Simulation summary

With ωB97M-V//r2SCAN+rVV10, we obtain for the reaction Y* + F* + Hacac(g) → Y(acac)* + HF(g) at a top Y atom (originally bonded to 8 F) on (010) facet of YF3 (1.66 nm² supercell) (remark: not checked against measurements) a ΔE_uptake of the ligand of -0.19 eV. With rev-vdW-DF2//r2SCAN+rVV10, we obtain for the reaction Ca* + F* + Hhfac(g) → Ca(hfac)* + HF(g) at a top Ca atom (originally bonded to 7 F) on CaF2(111) (1.52 nm² cell) (remark: not checked against measurements) a ΔE_uptake of the ligand of 0.29 eV. With rev-vdW-DF2//r2SCAN+rVV10, we obtain for the reaction La(hfac)2* + F* + Hhfac(g) → La(hfac)3* + HF(g) at a top La atom (originally bonded to 9 F) on (0001) facet of LaF3 (1.33 nm² supercell) (remark: not checked against measurements; a state may be metastable; crowded by its periodic images) a ΔE_uptake of the ligand of 0.69 eV. With rev-vdW-DF2//r2SCAN+rVV10, we obtain for the reaction Sc* + F* + Al(CH3)3(g) → Sc(CH3)* + AlF(CH3)2(g) at a top Sc atom (originally bonded to 6 F) on ScF3(100) at its sixfold site (1.62 nm² cell) (remark: not checked against measurements) a ΔE_uptake of the ligand of 0.53 eV. With rev-vdW-DF2//r2SCAN+rVV10, we obtain for the reaction Pb* + F* + Al(CH3)3(g) → Pb(CH3)* + AlF(CH3)2(g) at a top Pb atom (originally bonded to 7 F) on (111) face of β-PbF2 (1.35 nm² supercell) (remark: not checked against measurements) a ΔE_uptake of the ligand of 0.97 eV. With rev-vdW-DF2//r2SCAN+rVV10, we obtain for the reaction Ga* + F* + HCOOH(g) → Ga(HCOO)* + HF(g) at a top Ga atom (originally bonded to 5 F) on GaF3(01-12) at its fivefold site (2.01 nm² cell) (remark: not checked against measurements) a ΔE_uptake of the ligand of -0.96 eV. Calculations on the reaction Mg* + CH3COOH(g) → Mg(CH3COO)* + H* (on O) at a top Mg atom (originally bonded to 5 O) on MgO (100) surface, no adsorbates (1.41 nm² supercell) with rev-vdW-DF2//r2SCAN+rVV10 (remark: not checked against measurements) yield a ΔE_uptake of the ligand of -1.35 eV. With RPBE//r2SCAN+rVV10, we obtain for the reaction La* + pyridine(g) → La(py)* (py = pyridine) at a top La atom (originally bonded to 8 Cl) on (10-10) facet of LaCl3 (1.96 nm² supercell) (remark: not checked against measurements) a ΔE_uptake of the ligand of -0.47 eV. Calculations on the reaction Ni* + Cl* + Hdmae(g) → Ni(dmae)* + HCl(g) (dmae = 2-dimethylaminoethoxide) at a top Ni atom (originally bonded to 5 Cl) on NiCl2(10-14) (1.44 nm² cell) with RPBE//r2SCAN+rVV10 (remark: not checked against measurements) yield a ΔE_uptake of the ligand of 0.30 eV. Calculations on the reaction Zn(dmae)* + F* + Hdmae(g) → Zn(dmae)2* + HF(g) (dmae = 2-dimethylaminoethoxide) at a top Zn atom (originally bonded to 4 F and 1 O) on fluorinated ZnO(10-10) in the wurtzite structure, 11.9×10¹⁴ F/cm² (1.34 nm² supercell) with rev-vdW-DF2//r2SCAN+rVV10 (remark: not checked against measurements; the surface is metastable, as it has a lower form) yield a ΔE_uptake of the ligand of -0.19 eV. With HSE06-D3(BJ)//r2SCAN+rVV10, we obtain for the reaction Al(Me2amd)* + H(Me2amd)(g) → Al(Me2amd)2* + H* (on O) (Me2amd = N,N'-dimethylacetamidinate) at a top Al atom (originally bonded to 3 O) on clean amorphous Al2O3 surface (1.11 nm² supercell) (remark: not checked against measurements; a state may be metastable; crowded by its periodic images; one patch of a glass that a learned potential made) a ΔE_uptake of the ligand of -1.42 eV. With HSE06-D3(BJ)//r2SCAN+rVV10, we obtain for the reaction Zr(CF3COO)3* + F* + CF3COOH(g) → Zr(CF3COO)4* + HF(g) at a top Zr atom (originally bonded to 6 F) on (100) face of β-ZrF4 (1.54 nm² supercell) (remark: not checked against measurements; a state may be metastable) a ΔE_uptake of the ligand of 0.60 eV.